hexagonal La2Ru2I (P-6m2) was studied in r2SCAN+rVV10 (remark: the magnetic order is undecided), where its net magnetic moment μ equals 0.26 μB per atom.
greenalite (Fe3Si2O5(OH)4) (P31m) was studied in r2SCAN+U (remark: the magnetic order is undecided), where its net magnetic moment μ equals 0.67 μB per atom.
tetragonal KMn2AsTe (I4mm) was studied in DFT-r2SCAN, where its net magnetic moment μ equals 0.00 μB per atom.
Within r2SCAN+U, CsMnReCl7 (P3m1) (remark: the magnetic order is undecided) is found to have a net magnetic moment μ of 0.00 μB per atom.
orthorhombic Li2CrO2 (Immm) was studied in DFT-r2SCAN, where its net magnetic moment μ equals 0.00 μB per atom.
Within DFT-r2SCAN, tetragonal Mn2BeAl (P4/mmm) is found to have a net magnetic moment μ of 1.44 μB per atom.
Within DFT-r2SCAN, tetragonal AgSiBTe4 (I-4) is found to have a net magnetic moment μ of 0.00 μB per atom.
Within DFT-PBE, D019 MoCo3 (P6_3/mmc) is found to have a net magnetic moment μ of 0.24 μB per atom.
monoclinic TaO2Cl (P2_1/m) was studied in r2SCAN+rVV10, where its net magnetic moment μ equals 0.00 μB per atom.
Within DFT-r2SCAN, Ni2Zn2Ge (I4/mmm) is found to have a net magnetic moment μ of 0.00 μB per atom.
Within r2SCAN+rVV10, orthorhombic LaIBr2 (Cmcm) is found to have a net magnetic moment μ of 0.00 μB per atom.
Within DFT-r2SCAN, orthorhombic K4LiTlO4 (I222) is found to have a net magnetic moment μ of 0.00 μB per atom.
Within r2SCAN+rVV10, hexagonal Ra3MnS5 (P6_3/m) is found to have a net magnetic moment μ of 0.00 μB per atom.
Within DFT-r2SCAN, TlBF4 (F-43m) is found to have a net magnetic moment μ of 0.00 μB per atom.
Within DFT-r2SCAN, cubic Th3PaN (Pm-3m) is found to have a net magnetic moment μ of 0.00 μB per atom.
Within DFT-r2SCAN, RbKNaAs (F-43m) is found to have a net magnetic moment μ of 0.00 μB per atom.
cubic Nb7Sb (Im-3m) was studied in DFT-PBE, where its net magnetic moment μ equals 0.00 μB per atom.
Pd6GeSiP (P-6) was studied in DFT-r2SCAN, where its net magnetic moment μ equals 0.00 μB per atom.
Within DFT-r2SCAN, cubic Zr2RhCu (Fm-3m) is found to have a net magnetic moment μ of 0.00 μB per atom.
Within HSE06+D3, monoclinic HfSe3 (P2_1/m) is found to have a net magnetic moment μ of 0.00 μB per atom.
tetragonal MgBeH4 (I-4) was studied in DFT-r2SCAN, where its net magnetic moment μ equals 0.00 μB per atom.
Within r2SCAN+rVV10, monoclinic Lu2Cd3S6 (C2/m) is found to have a net magnetic moment μ of 0.00 μB per atom.
Within DFT-r2SCAN, orthorhombic ScInTe3 (Fddd) is found to have a net magnetic moment μ of 0.00 μB per atom.
antifluorite Na2Te was studied in r2SCAN+rVV10, where its net magnetic moment μ equals 0.00 μB per atom.
orthorhombic CrF3 (Imma) was studied in DFT-HSE06, where its net magnetic moment μ equals 0.00 μB per atom.
Within DFT-PBE, orthorhombic YRe2SiC (Cmcm) is found to have a net magnetic moment μ of 0.00 μB per atom.
Within DFT-PBE, orthorhombic SrMgGe (Pnma) is found to have a net magnetic moment μ of 0.00 μB per atom.
tetragonal ordered Ge0.5Si0.5C (I-42d) was studied in HSEsol, where its net magnetic moment μ equals 0.00 μB per atom.
Within DFT-PBE, hexagonal SrPt3Al2 (P6/mmm) is found to have a net magnetic moment μ of 0.00 μB per atom.
Within HSEsol, tetragonal CsKCdTe2 (I-4m2) is found to have a net magnetic moment μ of 0.00 μB per atom.
hexagonal Ti2SnB2 (P-6m2) was studied in DFT-r2SCAN, where its net magnetic moment μ equals 0.00 μB per atom.
orthorhombic NaH2F3 (Cmcm) was studied in DFT-PBE, where its net magnetic moment μ equals 0.00 μB per atom.